tetragonal Ga3K in I-4m2 by r²SCAN → ratio of bulk to shear moduli (K/G) 1.57, longitudinal speed of sound 4.10 km/s, shear sound velocity 2.41 km/s, mean sound velocity vm 2.67 km/s, Debye temperature 276 K, minimum lattice thermal conductivity κ_min 0.60 W/(m·K)